shorted MIM capacitor with a wurtzite AlN(0001) dielectric and Pt(111) electrodes, ferroelectric: 12 cation layers, single domain, electrodes: FCC Pt strained to the ferroelectric, interfaces: abrupt | TASK on r2SCAN+rVV10 geometries (remark: the same calculation in r2SCAN+rVV10 missed its lab check; an electrode reconstructed; includes any change in the interface's bonding) | ΔΦ_B for electrons (P away from electrode − P toward electrode) 0.06 eV
a shorted capacitor of polar (Pca21) ZrO2 (111) between Mo-ended MoN(0001) electrodes, 6 cation planes thick, NiAs-type MoN strained to fit the film, abrupt single-domain model, polarization counted from cubic fluorite | RPBE on r2SCAN+rVV10 geometries (remark: the same calculation in r2SCAN+rVV10 missed its lab check; includes any change in the interface's bonding) | ΔΦ_B for electrons (P away from electrode − P toward electrode) 0.19 eV
shorted FeCAP made of (111)-oriented Pca21 Hf0.5Zr0.5O2 and Ru(0001) electrodes, 6 cation planes thick, ordered alloy, hcp Ru strained to fit the film, abrupt single-domain model, polarization counted from cubic fluorite, with 1/4 O added for each outermost cation at its top interface, at the bottom electrode | PBEsol on r2SCAN+rVV10 geometries (remark: the same calculation in r2SCAN+rVV10 missed its lab check; includes any change in the interface's bonding) | ΔΦ_B for electrons (P away from electrode − P toward electrode) -0.17 eV
short-circuited WN(0001)/Ga0.67Sc0.33N(0001)/WN(0001) capacitor with a wurtzite film and N-terminated electrodes, abrupt-interface single-domain slab with 8 cation planes, minority cations forming ordered zigzag chains, film lattice imposed in plane on NiAs-type WN | PBEsol with a finer k-mesh on r2SCAN+rVV10 geometries (remark: the same calculation in r2SCAN+rVV10 missed its lab check; an electrode reconstructed; includes any change in the interface's bonding) | ΔΦ_B for electrons (P away from electrode − P toward electrode) 0.45 eV
short-circuited TiC(111)/AlN(0001)/TiC(111) capacitor with a wurtzite film and C-terminated electrodes, 8 cation layers thick, rock-salt TiC strained to match the film, abrupt interfaces, single domain | spin-polarized r2SCAN+rVV10 on geometries relaxed without spin (remark: the same calculation in r2SCAN+rVV10 missed its lab check; includes any change in the interface's bonding) | ΔΦ_B for electrons (P away from electrode − P toward electrode) -2.66 eV
shorted MIM capacitor with a wurtzite AlN(0001) dielectric and Rh(001) electrodes, ferroelectric: 8 cation layers, single domain, electrodes: FCC Rh strained to the ferroelectric, interfaces: abrupt | TASK on r2SCAN+rVV10 geometries (remark: the same calculation in r2SCAN+rVV10 missed its lab check; includes any change in the interface's bonding) | ΔΦ_B for electrons (P away from electrode − P toward electrode) 0.07 eV
a shorted capacitor of polar (Pca21) Hf0.5Zr0.5O2 (111) between N-ended MoN(0001) electrodes, 6 cation planes thick, ordered alloy, NiAs-type MoN strained to fit the film, abrupt single-domain model, polarization counted from cubic fluorite | PBEsol on r2SCAN+rVV10 geometries (remark: the same calculation in r2SCAN+rVV10 missed its lab check; the electrode is strained by up to 5.4%; an electrode reconstructed; includes any change in the interface's bonding) | ΔΦ_B for electrons (P away from electrode − P toward electrode) 0.22 eV
a shorted capacitor of tetragonal (P4mm) BaTiO3 (001) between Rh-ended RhAl(001) electrodes, 17 cation planes thick, ending in BaO, CsCl-type RhAl strained to fit the film, abrupt single-domain model | spin-polarized r2SCAN+rVV10 on geometries relaxed without spin (remark: the same calculation in r2SCAN+rVV10 missed its lab check; the electrode is strained by up to 5.7%; includes any change in the interface's bonding) | ΔΦ_B for electrons (P away from electrode − P toward electrode) -0.03 eV
shorted FeCAP made of (001)-oriented Pca21 Hf0.5Zr0.5O2 and W(110) electrodes, 8 cation planes thick, ordered alloy, bcc W strained to fit the film, abrupt single-domain model, polarization counted from cubic fluorite, with 1 O added for each outermost cation at its top interface, at the bottom electrode | RPBE on r2SCAN+rVV10 geometries (remark: the same calculation in r2SCAN+rVV10 missed its lab check; includes any change in the interface's bonding) | ΔΦ_B for electrons (P away from electrode − P toward electrode) -0.39 eV
a shorted capacitor of polar (Pca21) HfO2 (001) between Cu(111) electrodes, 8 cation planes thick, fcc Cu strained to fit the film, abrupt single-domain model, polarization counted from cubic fluorite | r2SCAN+rVV10 (remark: this method missed its lab check; the electrode is strained by up to 5.3%; includes any change in the interface's bonding) | ΔΦ_B for electrons (P away from electrode − P toward electrode) -0.25 eV | thick-film-scaled change in the interfacial barrier E_C − E_F on ferroelectric switching (P away from minus toward the electrode) -0.23 eV | effective charge-screening length l_eff -0.019 Å
(0001)-oriented wurtzite-type AlN between Re(0001) electrodes at zero bias, 8 cation planes thick, hcp Re strained to fit the film, abrupt single-domain model | LDA on r2SCAN+rVV10 geometries (remark: the same calculation in r2SCAN+rVV10 missed its lab check; includes any change in the interface's bonding) | ΔΦ_B for electrons (P away from electrode − P toward electrode) -0.25 eV
a shorted capacitor of polar (Pca21) HfO2 (001) between Al(111) electrodes, 8 cation planes thick, fcc Al strained to fit the film, abrupt single-domain model, polarization counted from cubic fluorite | PBEsol on r2SCAN+rVV10 geometries (remark: the same calculation in r2SCAN+rVV10 missed its lab check; the electrode is strained by up to 7.3%; includes any change in the interface's bonding) | ΔΦ_B for electrons (P away from electrode − P toward electrode) -0.04 eV
a shorted capacitor of polar (Pca21) HfO2 (001) between TaN(001) electrodes, 8 cation planes thick, rock-salt TaN strained to fit the film, abrupt single-domain model, polarization counted from cubic fluorite | PBEsol on r2SCAN+rVV10 geometries (remark: the same calculation in r2SCAN+rVV10 missed its lab check; the electrode is strained by up to 6.4%; an electrode reconstructed; includes any change in the interface's bonding) | ΔΦ_B for electrons (P away from electrode − P toward electrode) 0.69 eV
short-circuited Al(001)/KNbO3(001)/Al(001) capacitor with a tetragonal P4mm film, 17 cation planes thick, ending in NbO2, fcc Al strained to fit the film, abrupt single-domain model | TASK on r2SCAN+rVV10 geometries (remark: the same calculation in r2SCAN+rVV10 missed its lab check; sensitive to the k-mesh; carriers spilled into the film in r2SCAN+rVV10, so barriers and fields reflect a pinned band edge, not the interface; includes any change in the interface's bonding) | ΔΦ_B for electrons (P away from electrode − P toward electrode) -0.01 eV
short-circuited NiSi2(001)/AlN(0001)/NiSi2(001) capacitor with a wurtzite film and Ni-terminated electrodes, film thickness 8 cation planes, fluorite NiSi2 electrodes strained to the film, sharp interfaces, single domain | PBEsol with a finer k-mesh on r2SCAN+rVV10 geometries (remark: the same calculation in r2SCAN+rVV10 missed its lab check; an electrode reconstructed; includes any change in the interface's bonding) | ΔΦ_B for electrons (P away from electrode − P toward electrode) 0.70 eV
orthorhombic (Pca2_1) HfO2(001) ferroelectric capacitor with B-terminated TiB2(0001) electrodes at zero bias, single-domain slab with 8 cation planes, TiB2 in the AlB2 structure strained to fit it, atomically abrupt interfaces, polarization measured from the cubic fluorite structure | LDA on r2SCAN+rVV10 geometries (remark: the same calculation in r2SCAN+rVV10 missed its lab check; includes any change in the interface's bonding) | ΔΦ_B for electrons (P away from electrode − P toward electrode) -0.45 eV